Simulation summary

| formula | symmetry | method | result | experiment |
|---|---|---|---|---|
| BaAuZn2Al | Imm2, No. 44 | r2SCAN | formation energy per atom -0.41 eV per atom | - |
| ordered Hf0.5Zr0.5Al2 | F-43m, No. 216 | r2SCAN | Al–Al nearest-neighbor distance 2.64 Å; minimum hafnium–aluminum bond distance d_min 3.10 Å; minimum zirconium–aluminum bond distance d_min 3.10 Å | - |
| Cs2UO2Cl4 | C2/m, No. 12 | r2SCAN shifted to the HSE06 gap + SOC | long-wavelength limit of the optical refractive index n_∞ 1.72; electronic part of the relative permittivity (ε_el) 2.95; real part of the complex refractive index at 589 nm 1.75; Δn(λ → ∞) 0.022; Δn at 589 nm 0.038; Abbe number V_d 34 | refractive index = 1.695 (at 589 nm, greatest principal value) |
| CaAg4F6 | P1 | r2SCAN | computed band gap 1.11 eV | - |
| La6Co2Pt | P-31m | r2SCAN+rVV10 | free-carrier plasma energy without interband screening 3.14 eV; lowest of the three principal unscreened plasma energies 3.07 eV; lowest plasmon frequency 10.59 eV; plasmonic quality factor −ε_1/ε_2 at 633 nm 0.23; solar absorptivity of the opaque material 40 %; T_lum (film thickness 10 nm) 28 % | - |
| Ag4HgSi2S7 | Cc, No. 9 | r2SCAN | elastic shear modulus 14.5 GPa; Young's modulus (Y) 40.0 GPa; Poisson coefficient 0.37; crystal density 4.96 g/cm3; modulus of hydrostatic compression 52.3 GPa; elastic anisotropy index Aᵁ 0.19 | - |
| CaNbVIr2 | I-4m2 | r2SCAN | avg. Bader vol. (Ca) 13.5 Å^3; avg. Bader vol. (Nb) 15.2 Å^3; avg. Bader vol. (V) 11.8 Å^3; avg. Bader vol. (Ir) 28.3 Å^3 | - |
| BaSn3As3 | R-3, No. 148 | r2SCAN+rVV10 | average Bader charge of Ba 1.32 e; average Bader charge of Sn 0.54 e; average Bader charge of As -0.98 e | - |